Compound & System & Theory & Remark & Result \\
\hline
unsupported 6-cation-layer (011) slab cleaved from ferroelectric o-HfO2 (Pca21) & polar c axis, F⁻ adsorption on the positive face and F-for-O substitution on the negative face, 1 of each per 37 Å² surface cell & one-shot HSE06 on r2SCAN+rVV10 orbitals and geometries & this method missed its lab check; the k-mesh can miss a band edge & ionisation energy (from the bulk band edge, polarization's positive face) 9.44 eV; ionisation energy (from the bulk band edge, polarization's negative face) 7.48 eV \\
a free-standing (101) film of 6 cation layers cut from tetragonal (P42/nmc) ZrO2 & indexed on a 3.6 × 3.6 × 5.2 Å cell, bare & one-shot HSE06 on r2SCAN+rVV10 orbitals and geometries & this method missed its lab check; the k-mesh can miss a band edge & ionisation energy (from the bulk band edge, mean of both faces) 8.29 eV \\
a free-standing (101) film of 5 cation layers cut from tetragonal (P42/nmc) Hf0.5Zr0.5O2 & indexed on a 3.6 × 3.6 × 5.2 Å cell, Hf and Zr in alternate planes, with 6 H2O taken up on each face per 45 Å² cell & one-shot HSE06 on r2SCAN+rVV10 orbitals and geometries & this method missed its lab check; some molecules are loosely bound and turn easily; sensitive to the arrangement of H; the k-mesh can miss a band edge & ionisation energy (from the bulk band edge, face with the higher vacuum level) 6.47 eV; ionisation energy (from the bulk band edge, face with the lower vacuum level) 6.40 eV \\
freestanding anatase (I41/amd) TiO2 (101) slab with 4 cation layers & 2 adsorbed NH3 per face in a 2×1 cell (39 Å²) & one-shot HSE06 on r2SCAN+rVV10 orbitals and geometries & this method missed its lab check; sensitive to the arrangement of H; the k-mesh can miss a band edge & ionisation energy (from the bulk band edge, mean of both faces) 5.43 eV \\